Calculated properties

When Ba2Ag4InPb3 in P-4m2 is calculated with r²SCAN, the density is 8.501 g cm⁻³, the average nearest-neighbor distance is 3.030 Å, the lattice parameter a is 4.904 Å, the c-axis length is 11.72 Å and the average first-shell bond length around the Pb site is 2.872 Å.

When Pt6InGe in Fmmm is calculated with r²SCAN, the ΔE_f is -0.2 eV atom⁻¹.

When SrMnPb in P4/nmm is calculated with GGA-PBEsol (remark: not the ground state), the lowest zone-centre optic mode frequency (negative when imaginary) is 45.75 cm-1.

We ran PBEsol+DMFT on Pt5NiSb in P4/mmm and found that its largest persistent d-electron local moment in the paramagnet is 0.514 μ_B, its maximum short-time (τ = 0) d-shell moment is 1.059 μ_B and its quasiparticle mass enhancement factor m*/m_b is 1.440.

We ran r²SCAN on In2Al3PAs4 in Imm2 and found that its atomic volume is 24 Å3/atom.

We ran r²SCAN+rVV10 on B2PAs in I-42d (under uniaxial strain of +1.6% in the [001] direction) and found that its theoretical minimum direct energy gap is 1.667 eV.

When NaNCO in R3m (-1.2% isotropic strain within the (0001) plane) is calculated with TASK, the electron effective mass m* is 0.66 m_0.

We ran r²SCAN+D3(BJ) on C2HgN2Se2 in C2/m (fixed C2HgN2S2 cell) (remark: doubtful) and found that its electron effective mass m* is 0.79 m_0.

When BaCdAsF in P4/nmm (under uniaxial strain of +1.5% in the [001] direction) is calculated with GW (G0W0 from HSE06), the theoretical band-gap energy is 2.0 eV.

When Ti2Ni4CdGa in P4/mmm is calculated with r²SCAN, the DOS near E_F (about ±0.2 eV) is 0.970 states/eV per atom.

We ran r²SCAN+D4 on AgAl3As2Se2 in P-4m2 and found that its atomic volume is 24 Å3/atom.

When TaCo4Al5 in P4/mmm is calculated with AM05, the DOS near E_F (about ±0.2 eV) is 0.494 states/eV per atom.